Crystal; Case; Method; Remark; XPS chemical shift of Hf 4f7/2 from the substrate component [eV]; Hf 4f7/2 CLS in the initial-state approximation, relative to the substrate peak [eV]; Screening component of the substrate-referenced hafnium 4f7/2 binding-energy shift [eV]
am-HfO2 with a surface F concentration of 6.7 at./nm²; "surface Hf atom (bonded to 5 O and F, and to Cl of the adsorbate; 3.4 Å below the adsorbate-free surface's top heavy atom) beside intact adsorbed TaCl5, coverage 0.84 per nm²"; r²SCAN ΔSCF on r²SCAN+rVV10 geometries; "its lab check passed, but had no case like this; one small patch, and a learned potential made the glass; the surface is metastable, as it has a lower form; less sure for a transition metal in a compound"; 0.55; 0.55; 0.00